Calculated properties

Formula	Symmetry	Functional	Result
PbGaO(BO3)	Pnma	DFT-r2SCAN	mean phonon frequency (Pb) 91 cm-1; mean phonon frequency (Ga) 228 cm-1; mean phonon frequency (B) 892 cm-1; mean phonon frequency (O) 494 cm-1
Ba2GaSnAs	P21/m	r2SCAN+rVV10	mean phonon frequency (Ba) 78 cm-1; mean phonon frequency (Ga) 139 cm-1; mean phonon frequency (Sn) 91 cm-1; mean phonon frequency (As) 138 cm-1
betaI-Li2CoSiO4	-	r2SCAN+U	mean phonon frequency (Li) 421 cm-1; mean phonon frequency (Co) 210 cm-1; mean phonon frequency (Si) 580 cm-1; mean phonon frequency (O) 493 cm-1
BiRhS	P213	DFT-r2SCAN	mean phonon frequency (Bi) 112 cm-1; mean phonon frequency (Rh) 173 cm-1; mean phonon frequency (S) 273 cm-1
HfS3	P21/m	r2SCAN+rVV10	mean phonon frequency (Hf) 133 cm-1; mean phonon frequency (S) 263 cm-1
HgCd3Te4	I-42m	r2SCAN+rVV10	mean phonon frequency (Hg) 59 cm-1; mean phonon frequency (Cd) 94 cm-1; mean phonon frequency (Te) 108 cm-1
ZnBr2	I41/acd	r2SCAN+rVV10	mean phonon frequency (Zn) 149 cm-1; mean phonon frequency (Br) 113 cm-1
ZnSc2GeO6	R3	DFT-r2SCAN	mean phonon frequency (Zn) 164 cm-1; mean phonon frequency (Sc) 285 cm-1; mean phonon frequency (Ge) 267 cm-1; mean phonon frequency (O) 452 cm-1
Ba2ZrSe2S2	I4/mmm	r2SCAN+rVV10	mean phonon frequency (Ba) 74 cm-1; mean phonon frequency (Zr) 167 cm-1; mean phonon frequency (Se) 109 cm-1; mean phonon frequency (S) 224 cm-1
LaBiS3	P21/m	r2SCAN+rVV10	mean phonon frequency (La) 108 cm-1; mean phonon frequency (Bi) 78 cm-1; mean phonon frequency (S) 204 cm-1
Be2SnSiP4	I-4	DFT-r2SCAN	mean phonon frequency (Be) 489 cm-1; mean phonon frequency (Sn) 147 cm-1; mean phonon frequency (Si) 356 cm-1; mean phonon frequency (P) 311 cm-1
MgBr2	P-3m1	r2SCAN+rVV10	mean phonon frequency (Mg) 224 cm-1; mean phonon frequency (Br) 112 cm-1